{"formula": "α-cristobalite SiO2(101) with 4.9 single silanols per nm²", "case": "band of the rock of CH2 bonded to C and N (mixed with the rock of CH3 bonded to C; the 3rd highest in wavenumber of 3 such; 3 modes per cell) at the reacting site after the step O-H* + Hf(NEt2)4 → O-Hf(NEt2)3* + HNEt2, 1.6 nm² cell", "xc": "r2SCAN+rVV10", "remark": "such values missed their lab check in r2SCAN+rVV10; the product may have lower forms", "harmonic wavenumber (intensity-weighted mean) [cm-1]": 781, "harmonic wavenumber with D in place of H [cm-1]": 582}